free-standing porous h-BN monolayer (one six-atom ring missing, 6 edge atoms capped with one H each) interacting with a single H2S molecule, in its physisorption well by HSE06-D3(BJ) on r2SCAN+rVV10 geometries => calculated gap between the highest occupied and lowest unoccupied states at Γ for a sheet supercell of 72 atoms 5.64 eV
one H2 molecule on free-standing monolayer 1H-MoS2 with two S vacancies, one in each face and as close as they can be, at the transition state for passing through by HSE06-D3(BJ) on r2SCAN+rVV10 geometries (remark: the gas bonds to the opening on its way, and may stay there; the molecule splits and forms again on the way; the molecule can also react with the sheet) => calculated gap between the highest occupied and lowest unoccupied states at Γ for a sheet supercell of 79 atoms 1.02 eV
one Xe atom on free-standing monolayer h-BN with a ten-atom hole (two fused rings) whose 8 rim atoms each carry one H, the relaxed defect's two sides differ, and one is called the upper, at the transition state for passing through by r2SCAN+rVV10 => calculated gap between the highest occupied and lowest unoccupied states at Γ for a sheet supercell of 94 atoms 4.86 eV
one He atom on free-standing monolayer h-BN with a four-atom hole (one N and its three neighbours) whose 6 rim atoms each carry one H, in its physisorption well by r2SCAN+rVV10 => calculated gap between the highest occupied and lowest unoccupied states at Γ for a sheet supercell of 74 atoms 5.07 eV
CO2 (one molecule) on hexagonal bilayer SiO2 (free-standing, no defects), in its physisorption well by r2SCAN+rVV10 => calculated gap between the highest occupied and lowest unoccupied states at Γ for a sheet supercell of 84 atoms 6.09 eV
free-standing pristine monolayer 1H-WSe2, in a periodic sheet of 81 atoms by HSE06-D3(BJ) on r2SCAN+rVV10 geometries => calculated gap between the filled and empty levels at Γ 2.03 eV